clean TiN(100) surface, bis(tert-butylimido)bis(dimethylamido)molybdenum adsorbed on a full inhibitor layer of ethanol (bound by EtOH → C2H5O* + ½ H2; 6.7 per nm²), 1.78 nm² of surface per supercell
functional: r2SCAN+rVV10
shortest H···H distance between the molecule and an inhibitor: 2.30 angstrom
Mo height of the precursor above the pristine layer's top heavy atom: 4.6 angstrom
q_Bader of the adsorbed molecule: 0.01 e

clean (0001) surface of ruthenium, methoxo(methyl)bis(methylcyclopentadienyl)hafnium adsorbed on a full inhibitor layer of butanethiol (bound by BuSH → C4H9S* + ½ H2; 5.7 per nm²), less one molecule per cell,, 1.57 nm² of surface per supercell
functional: r2SCAN+rVV10
shortest H···H distance between the molecule and an inhibitor: 2.20 angstrom
Hf height of the precursor above the pristine layer's top heavy atom: 2.4 angstrom
q_Bader of the adsorbed molecule: 0.01 e

clean (110) surface of tungsten, tetrakis(ethylmethylamido)hafnium adsorbed on a full inhibitor layer of trimethoxy(propyl)silane (bound by Si(nPr)(OMe)3 → SiC5H13O2* + CH2O* + ½ H2; 2.0 per nm²), 1.48 nm² of surface per supercell
functional: r2SCAN+rVV10
shortest H···H distance between the molecule and an inhibitor: 2.11 angstrom
Hf height of the precursor above the pristine layer's top heavy atom: 1.5 angstrom
q_Bader of the adsorbed molecule: 0.01 e

bare Mo(110), tetrakis(dimethylamido)hafnium adsorbed on a full inhibitor layer of butylphosphonic acid (bound by BuPO3H2 → PC4H10O3* + ½ H2; 5.9 per nm²), 1.54 nm² cell
functional: r2SCAN+rVV10
shortest H···H distance between the molecule and an inhibitor: 2.23 angstrom
Hf height of the precursor above the pristine layer's top heavy atom: 4.2 angstrom
q_Bader of the adsorbed molecule: 0.01 e